Relaxed structures from a DFT study of Cd on Ga's site at the Sb core of the 90° Shockley partial in GaSb (F-43m)

They can include metastable forms and reference structures, such as a clean host or a free molecule. Learned potentials proposed many of the starting structures, and made any amorphous part.

The defect in the dipole's cell (CdGa287Sb288), relaxed in r2SCAN:
576
Lattice="21.2393 -21.3152 0.0118 23.7565 21.3152 -0.032 0 0 17.3492" pbc="T T T"
Sb 22.118 -18.206 0.01
Ga 24.595 -17.309 0.01
Sb 24.487 -14.653 0.007
Sb 16.977 -14.632 0.006
Ga 19.484 -13.748 0.008
Ga 26.954 -13.72 0.002
Sb 11.884 -11.083 0.015
Sb 19.444 -11.084 0.007
Sb 26.919 -11.079 0
Ga 21.951 -10.206 0.004
Sb 29.428 -7.569 -0.002
Sb 21.98 -7.546 0.006
Ga 24.487 -6.659 0.003
Ga 31.92 -6.699 0.018
Ga 9.306 -6.618 0.015
Ga 16.983 -6.642 -0.001
Sb 31.976 -4.055 0.026
Sb 9.213 -3.952 0.016
Sb 24.601 -3.998 0.002
Ga 4.148 -3.101 0.017
Ga 19.653 -3.108 0.001
Ga 27.111 -3.104 -0.003
Sb 20.007 -0.46 0.002
Ga 1.228 0.45 0.032
Sb 22.864 3.101 -0.001
Sb 38.356 3.074 -0.001
Sb 15.523 3.231 0.001
Ga 25.392 4.003 0.001
Ga 40.847 4.02 -0.02
Ga 18.002 4.052 0.002
Sb 33.1 6.629 0.005
Sb 18.073 6.685 0.008
Sb 25.51 6.663 0
Ga 28.035 7.541 0.005
Ga 35.633 7.538 -0.013
Ga 20.558 7.561 0
Sb 13.126 10.181 -0.013
Sb 20.58 10.208 0.005
Sb 28.07 10.208 -0.002
Ga 15.609 11.051 0.032
Ga 23.067 11.106 -0.006
Ga 30.584 11.101 0.01
Sb 23.025 13.764 -0.009
Sb 30.557 13.772 -0.006
Ga 18.052 14.574 -0.015
Ga 25.518 14.655 -0.012
Sb 25.409 17.314 -0.019
Ga 20.394 18.184 -0.018
Sb 3.77 -0.446 0.097
Ga 8.598 0.432 0.078
Ga 33.11 3.941 0.071
Sb 15.577 13.689 0.078
Ga 34.482 -3.237 0.17
Ga 14.949 0.672 0.338
Sb 34.967 -0.671 0.654
Ga 12.659 0.661 1.338
Sb 37.613 -0.668 1.873
Sb 13.228 -3.857 2.003
Sb 11.88 3.152 2.025
Sb 30.628 -11.1 2.147
Ga 13.174 -6.546 2.094
Ga 15.856 -3.045 2.142
Sb 31.067 -0.571 2.126
Ga 26.274 0.452 2.097
Ga 42.502 0.469 2.137
Ga 7.034 4.055 2.12
Ga 14.293 4.143 2.134
Sb 36.919 6.628 2.15
Ga 9.42 7.588 2.1
Sb 21.647 17.291 2.148
Ga 24.118 18.194 2.146
Sb 18.383 -18.193 2.173
Ga 20.873 -17.296 2.179
Sb 20.747 -14.643 2.175
Sb 28.19 -14.622 2.153
Ga 15.677 -13.758 2.175
Ga 23.24 -13.761 2.172
Sb 15.664 -11.079 2.169
Sb 23.194 -11.106 2.17
Ga 33.128 -10.284 2.164
Ga 10.625 -10.158 2.19
Ga 18.184 -10.193 2.179
Ga 25.682 -10.215 2.172
Sb 33.111 -7.659 2.17
Sb 25.701 -7.567 2.171
Sb 10.636 -7.46 2.178
Sb 18.215 -7.524 2.186
Ga 20.741 -6.654 2.178
Ga 28.192 -6.697 2.163
Sb 28.272 -4.051 2.164
Sb 5.455 -3.966 2.193
Sb 20.863 -3.992 2.185
Ga 37.986 -3.273 2.17
Ga 30.75 -3.182 2.182
Ga 23.389 -3.095 2.17
Ga 7.965 -3.021 2.228
Sb 16.41 -0.429 2.243
Sb 23.722 -0.445 2.153
Ga 18.903 0.445 2.203
Ga 5.082 0.458 2.247
Sb 4.596 3.102 2.168
Sb 19.156 3.101 2.174
Sb 26.653 3.099 2.155
Ga 36.966 3.94 2.157
Ga 21.654 3.996 2.171
Ga 29.234 3.953 2.164
Sb 29.308 6.634 2.164
Sb 21.772 6.653 2.169
Sb 14.355 6.754 2.171
Ga 31.851 7.508 2.202
Ga 16.852 7.557 2.176
Ga 24.271 7.557 2.168
Sb 16.857 10.189 2.191
Sb 24.31 10.218 2.166
Sb 31.871 10.205 2.176
Ga 19.334 11.086 2.172
Ga 26.816 11.112 2.164
Sb 19.289 13.733 2.169
Sb 26.79 13.777 2.16
Ga 21.764 14.636 2.16
Ga 29.297 14.684 2.166
Sb 23.769 20.853 2.155
Ga 35.578 -6.782 2.284
Sb 34.384 3.134 2.259
Sb 35.528 -4.15 2.398
Sb 7.672 -0.358 2.413
Cd 33.56 0.534 2.739
Sb 12.67 -0.378 3.87
Ga 12.076 -2.974 4.225
Sb 41.202 -0.461 4.238
Ga 29.857 0.413 4.22
Ga 38.61 0.445 4.164
Ga 10.677 4.104 4.224
Sb 22.126 -18.204 4.346
Ga 24.602 -17.306 4.348
Sb 24.478 -14.657 4.342
Sb 16.97 -14.649 4.338
Ga 19.479 -13.762 4.342
Ga 26.958 -13.771 4.337
Sb 19.445 -11.099 4.341
Sb 26.903 -11.126 4.336
Ga 29.386 -10.258 4.323
Ga 14.396 -10.15 4.329
Ga 21.952 -10.218 4.34
Sb 21.984 -7.558 4.34
Sb 29.376 -7.629 4.333
Sb 14.411 -7.457 4.303
Ga 31.876 -6.848 4.34
Ga 24.485 -6.662 4.338
Sb 31.856 -4.237 4.334
Sb 24.6 -4.006 4.335
Ga 4.115 -3.116 4.349
Ga 19.618 -3.086 4.35
Ga 27.104 -3.114 4.331
Sb 3.755 -0.457 4.348
Sb 27.362 -0.46 4.315
Ga 1.246 0.458 4.323
Sb 30.474 3.036 4.347
Sb 15.443 3.1 4.279
Sb 22.878 3.102 4.335
Sb 38.316 3.101 4.306
Sb 8.207 3.226 4.322
Ga 17.93 3.981 4.335
Ga 25.408 3.999 4.323
Ga 40.836 4.002 4.303
Sb 18.042 6.636 4.343
Sb 10.657 6.733 4.254
Sb 25.526 6.666 4.328
Ga 20.532 7.529 4.335
Ga 35.634 7.522 4.331
Ga 13.132 7.597 4.338
Ga 28.051 7.555 4.326
Sb 13.12 10.219 4.343
Sb 20.566 10.182 4.334
Sb 28.095 10.231 4.327
Ga 23.052 11.09 4.334
Ga 30.615 11.147 4.335
Sb 23.013 13.748 4.328
Sb 30.622 13.836 4.326
Ga 18.052 14.595 4.348
Ga 25.504 14.64 4.324
Sb 25.385 17.298 4.316
Ga 20.401 18.204 4.311
Sb 11.885 -11.094 4.354
Ga 16.957 -6.604 4.352
Ga 9.389 -6.497 4.356
Sb 39.211 -4.073 4.359
Sb 17.045 -3.932 4.363
Sb 9.412 -3.786 4.357
Sb 19.987 -0.44 4.424
Ga 15.154 0.429 4.392
Ga 22.537 0.451 4.361
Ga 33.103 3.923 4.431
Sb 33.095 6.619 4.414
Ga 15.621 11.032 4.366
Sb 15.6 13.659 4.404
Ga 34.258 -3.279 4.6
Ga 8.789 0.659 4.684
Sb 33.743 -0.726 5.234
Ga 11.071 0.648 5.691
Sb 31.078 -0.694 6.292
Sb 37.639 -0.505 6.419
Ga 42.483 0.453 6.405
Sb 11.825 3.136 6.372
Ga 9.429 7.571 6.443
Sb 18.359 -18.205 6.507
Ga 20.855 -17.31 6.513
Sb 20.737 -14.652 6.515
Sb 28.187 -14.615 6.521
Ga 23.232 -13.771 6.514
Ga 15.702 -13.743 6.506
Sb 15.673 -11.071 6.492
Sb 23.185 -11.115 6.512
Sb 30.631 -11.109 6.489
Ga 33.118 -10.256 6.524
Ga 10.625 -10.162 6.522
Ga 18.193 -10.197 6.507
Ga 25.674 -10.227 6.503
Sb 25.688 -7.58 6.509
Sb 33.109 -7.632 6.532
Sb 10.634 -7.466 6.522
Sb 18.227 -7.534 6.503
Ga 20.749 -6.659 6.507
Ga 28.18 -6.725 6.505
Ga 13.169 -6.55 6.492
Sb 28.23 -4.086 6.511
Sb 5.429 -4 6.507
Sb 20.873 -4.001 6.504
Sb 13.216 -3.858 6.48
Ga 30.715 -3.296 6.492
Ga 37.953 -3.169 6.507
Ga 23.399 -3.104 6.506
Ga 7.925 -3.048 6.505
Sb 23.741 -0.455 6.522
Ga 26.246 0.473 6.501
Sb 4.595 3.115 6.507
Sb 19.132 3.089 6.508
Sb 26.633 3.115 6.502
Ga 14.311 4.002 6.464
Ga 21.645 3.983 6.499
Ga 29.196 3.988 6.479
Ga 37.039 3.985 6.519
Ga 7.045 4.066 6.519
Sb 21.765 6.645 6.503
Sb 14.335 6.651 6.486
Sb 29.292 6.659 6.503
Sb 36.951 6.657 6.497
Ga 16.822 7.522 6.511
Ga 24.27 7.542 6.496
Ga 31.82 7.561 6.543
Sb 16.846 10.164 6.532
Sb 24.307 10.204 6.499
Sb 31.86 10.239 6.518
Ga 19.33 11.054 6.503
Ga 26.813 11.093 6.496
Sb 19.3 13.7 6.499
Sb 26.779 13.757 6.491
Ga 21.764 14.642 6.494
Ga 29.283 14.655 6.489
Sb 21.653 17.301 6.482
Ga 24.126 18.205 6.484
Sb 23.795 20.868 6.457
Ga 35.604 -6.824 6.591
Ga 15.809 -3.006 6.555
Sb 7.336 -0.432 6.61
Ga 18.674 0.449 6.583
Ga 4.857 0.454 6.552
Sb 34.526 3.052 6.63
Sb 35.571 -4.202 6.662
Sb 16.072 -0.347 6.738
Ga 35.218 0.473 7.018
Sb 11.068 -0.411 8.202
Ga 38.897 0.425 8.533
Sb 14.442 -7.515 8.639
Ga 11.714 -3.004 8.552
Sb 27.532 -0.459 8.608
Sb 41.385 -0.469 8.616
Ga 30.117 0.437 8.558
Sb 30.476 3.081 8.637
Ga 10.691 4.084 8.558
Sb 10.649 6.71 8.61
Sb 22.121 -18.206 8.683
Ga 24.597 -17.309 8.684
Sb 24.488 -14.652 8.682
Sb 16.971 -14.64 8.68
Ga 19.479 -13.752 8.685
Ga 26.955 -13.719 8.677
Sb 11.881 -11.097 8.693
Sb 19.441 -11.089 8.683
Sb 26.92 -11.078 8.675
Ga 14.403 -10.194 8.666
Ga 21.949 -10.208 8.681
Ga 29.414 -10.211 8.658
Sb 29.429 -7.567 8.672
Sb 21.98 -7.547 8.683
Ga 24.487 -6.659 8.68
Ga 31.923 -6.703 8.694
Ga 9.305 -6.617 8.691
Ga 16.98 -6.646 8.675
Sb 31.969 -4.053 8.695
Sb 39.205 -4.104 8.651
Sb 9.213 -3.951 8.691
Sb 17.101 -3.985 8.67
Sb 24.601 -3.998 8.683
Ga 4.148 -3.101 8.688
Ga 19.651 -3.109 8.678
Ga 27.111 -3.102 8.676
Sb 20.005 -0.461 8.679
Ga 1.23 0.45 8.698
Ga 22.517 0.455 8.664
Sb 8.27 3.109 8.657
Sb 22.864 3.101 8.673
Sb 38.349 3.055 8.672
Sb 15.523 3.231 8.675
Ga 33.081 3.905 8.732
Ga 25.393 4.005 8.669
Ga 40.843 4.013 8.659
Ga 18.003 4.051 8.676
Sb 33.097 6.603 8.695
Sb 18.074 6.684 8.68
Sb 25.508 6.664 8.673
Ga 28.032 7.539 8.674
Ga 35.627 7.52 8.664
Ga 13.136 7.551 8.651
Ga 20.559 7.561 8.673
Sb 13.127 10.177 8.661
Sb 20.58 10.208 8.676
Sb 28.068 10.207 8.672
Ga 15.616 11.033 8.706
Ga 23.067 11.106 8.666
Ga 30.582 11.105 8.688
Sb 23.026 13.763 8.662
Sb 30.555 13.775 8.671
Ga 18.057 14.57 8.659
Ga 25.519 14.654 8.661
Sb 25.41 17.314 8.652
Ga 20.401 18.179 8.655
Sb 3.772 -0.445 8.767
Ga 8.598 0.432 8.751
Sb 15.59 13.666 8.751
Ga 34.475 -3.265 8.868
Ga 14.948 0.672 9.011
Sb 35.012 -0.691 9.423
Ga 12.658 0.661 10.011
Sb 37.656 -0.667 10.6
Sb 13.225 -3.859 10.677
Sb 11.88 3.151 10.699
Sb 18.39 -18.194 10.846
Sb 20.751 -14.64 10.849
Sb 28.19 -14.623 10.827
Ga 23.244 -13.756 10.846
Sb 15.649 -11.108 10.844
Sb 23.2 -11.1 10.845
Sb 30.629 -11.102 10.822
Ga 33.13 -10.291 10.837
Ga 25.69 -10.204 10.847
Sb 33.115 -7.666 10.844
Sb 25.714 -7.553 10.846
Ga 28.21 -6.676 10.839
Ga 13.172 -6.549 10.768
Sb 28.301 -4.02 10.841
Ga 38.01 -3.285 10.848
Ga 23.386 -3.096 10.848
Ga 15.853 -3.046 10.817
Sb 31.101 -0.503 10.804
Sb 23.72 -0.446 10.832
Ga 26.271 0.455 10.776
Ga 42.521 0.47 10.8
Sb 4.597 3.102 10.842
Sb 19.156 3.102 10.849
Sb 26.643 3.102 10.83
Ga 36.932 3.85 10.836
Ga 21.654 3.998 10.845
Ga 29.219 3.96 10.837
Ga 7.034 4.054 10.794
Ga 14.293 4.142 10.809
Sb 29.301 6.637 10.839
Sb 36.884 6.564 10.826
Sb 21.77 6.654 10.843
Sb 14.356 6.752 10.846
Ga 9.42 7.586 10.774
Ga 24.269 7.558 10.842
Sb 24.309 10.219 10.84
Ga 19.337 11.082 10.846
Ga 26.815 11.111 10.839
Sb 19.295 13.729 10.843
Sb 26.789 13.776 10.834
Ga 21.769 14.633 10.834
Ga 29.295 14.687 10.84
Sb 21.655 17.286 10.821
Ga 24.123 18.192 10.818
Sb 23.781 20.852 10.823
Ga 20.878 -17.293 10.852
Ga 15.654 -13.798 10.85
Ga 10.623 -10.162 10.865
Ga 18.172 -10.21 10.854
Sb 10.634 -7.463 10.853
Sb 18.208 -7.536 10.861
Ga 20.736 -6.66 10.853
Sb 5.454 -3.963 10.867
Sb 20.86 -3.996 10.861
Ga 30.799 -3.161 10.867
Ga 7.963 -3.02 10.902
Sb 16.407 -0.43 10.918
Ga 18.898 0.447 10.878
Ga 5.083 0.458 10.919
Ga 16.855 7.549 10.852
Ga 31.845 7.504 10.878
Sb 16.862 10.18 10.867
Sb 31.869 10.202 10.851
Ga 35.592 -6.822 10.955
Sb 34.285 3.007 10.962
Sb 35.562 -4.192 11.058
Sb 7.672 -0.357 11.087
Ga 33.545 0.438 11.307
Sb 12.668 -0.378 12.544
Ga 12.074 -2.973 12.899
Sb 41.251 -0.464 12.911
Ga 29.879 0.437 12.933
Ga 38.685 0.452 12.864
Ga 10.677 4.102 12.898
Sb 10.658 6.731 12.929
Sb 22.13 -18.202 13.019
Ga 24.605 -17.304 13.022
Sb 24.481 -14.655 13.016
Sb 16.971 -14.65 13.013
Ga 19.481 -13.76 13.015
Ga 26.96 -13.768 13.011
Sb 11.882 -11.106 13.026
Sb 19.446 -11.099 13.015
Sb 26.907 -11.122 13.01
Ga 29.39 -10.255 12.996
Ga 14.392 -10.159 13.002
Ga 21.954 -10.216 13.013
Sb 21.988 -7.556 13.013
Sb 29.382 -7.623 13.007
Sb 14.408 -7.464 12.976
Ga 31.883 -6.852 13.013
Ga 24.49 -6.658 13.012
Ga 16.954 -6.608 13.026
Ga 9.387 -6.496 13.029
Sb 31.878 -4.236 13.013
Sb 39.224 -4.08 13.04
Sb 24.608 -4.002 13.009
Sb 17.041 -3.935 13.037
Sb 9.411 -3.786 13.031
Ga 4.115 -3.116 13.024
Ga 19.614 -3.087 13.024
Ga 27.115 -3.109 13.008
Sb 3.759 -0.456 13.022
Sb 27.384 -0.455 12.983
Ga 1.251 0.46 12.996
Ga 22.528 0.453 13.034
Sb 15.443 3.1 12.953
Sb 22.876 3.103 13.011
Sb 30.444 3.056 13.037
Sb 38.325 3.094 12.987
Sb 8.206 3.225 12.997
Ga 17.93 3.981 13.012
Ga 25.406 4.003 13.003
Ga 40.844 4.005 12.975
Sb 18.042 6.635 13.021
Sb 25.522 6.669 13.004
Ga 20.532 7.528 13.011
Ga 35.63 7.506 13.006
Ga 13.133 7.594 13.013
Ga 28.048 7.555 13.005
Sb 13.122 10.216 13.018
Sb 20.566 10.181 13.01
Sb 28.093 10.232 13.002
Ga 15.626 11.021 13.042
Ga 23.052 11.089 13.01
Ga 30.612 11.151 13.006
Sb 23.014 13.747 13.005
Sb 30.62 13.84 12.999
Ga 18.06 14.589 13.023
Ga 25.505 14.639 13
Sb 25.386 17.297 12.991
Ga 20.415 18.196 12.986
Sb 19.98 -0.44 13.098
Ga 15.152 0.429 13.067
Ga 33.069 3.894 13.146
Sb 33.093 6.594 13.078
Sb 15.61 13.645 13.081
Ga 34.29 -3.297 13.223
Ga 8.787 0.658 13.359
Sb 33.798 -0.703 13.749
Ga 11.07 0.648 14.366
Sb 31.147 -0.672 14.962
Sb 11.825 3.136 15.047
Sb 37.687 -0.503 15.079
Ga 42.505 0.458 15.087
Ga 14.31 4.002 15.139
Ga 9.43 7.571 15.117
Sb 23.809 20.868 15.133
Sb 18.365 -18.202 15.181
Ga 20.86 -17.307 15.186
Sb 20.741 -14.649 15.188
Sb 28.188 -14.614 15.196
Ga 23.236 -13.768 15.187
Ga 15.704 -13.742 15.182
Sb 15.674 -11.07 15.166
Sb 23.189 -11.111 15.186
Sb 30.632 -11.108 15.163
Ga 33.12 -10.257 15.198
Ga 10.624 -10.161 15.192
Ga 18.194 -10.196 15.18
Ga 25.679 -10.221 15.177
Sb 25.696 -7.572 15.182
Sb 33.111 -7.633 15.208
Sb 10.634 -7.466 15.194
Sb 18.227 -7.533 15.176
Ga 20.75 -6.658 15.179
Ga 28.19 -6.712 15.179
Ga 13.168 -6.55 15.164
Sb 28.254 -4.07 15.183
Sb 5.428 -3.999 15.183
Sb 20.873 -4 15.175
Sb 13.215 -3.858 15.153
Ga 30.746 -3.276 15.169
Ga 37.959 -3.17 15.18
Ga 23.399 -3.103 15.177
Ga 7.925 -3.048 15.18
Ga 15.808 -3.006 15.229
Sb 23.74 -0.454 15.187
Ga 4.855 0.454 15.23
Ga 26.246 0.473 15.167
Sb 4.595 3.115 15.182
Sb 19.132 3.089 15.184
Sb 26.63 3.115 15.182
Ga 21.644 3.984 15.175
Ga 29.192 3.99 15.19
Ga 37.04 3.986 15.193
Ga 7.044 4.066 15.194
Sb 21.765 6.646 15.179
Sb 14.334 6.651 15.162
Sb 29.291 6.661 15.182
Sb 36.953 6.657 15.172
Ga 16.822 7.523 15.19
Ga 24.269 7.542 15.175
Ga 31.821 7.561 15.208
Sb 16.845 10.166 15.214
Sb 24.307 10.205 15.175
Sb 31.859 10.239 15.182
Ga 19.33 11.053 15.18
Ga 26.813 11.093 15.172
Sb 19.301 13.699 15.178
Sb 26.778 13.758 15.167
Ga 21.765 14.641 15.172
Ga 29.283 14.655 15.164
Sb 21.655 17.3 15.164
Ga 24.128 18.204 15.161
Ga 35.602 -6.816 15.251
Sb 35.57 -4.192 15.32
Sb 7.335 -0.432 15.287
Ga 18.672 0.449 15.258
Sb 34.529 3.047 15.305
Sb 16.07 -0.347 15.412
Ga 35.262 0.464 15.609
Sb 11.068 -0.411 16.878
Ga 11.715 -3.004 17.226
Ga 38.909 0.44 17.21
Ga 10.691 4.085 17.233
Ga 14.407 -10.185 17.339
Ga 29.412 -10.212 17.331
Sb 14.445 -7.507 17.311
Sb 39.197 -4.102 17.331
Sb 17.103 -3.981 17.343
Sb 27.527 -0.462 17.264
Sb 41.391 -0.464 17.288
Ga 30.114 0.423 17.264
Ga 22.52 0.455 17.335
Sb 8.27 3.109 17.332
Sb 30.504 3.071 17.324
Sb 10.649 6.712 17.285
Ga 13.136 7.554 17.326
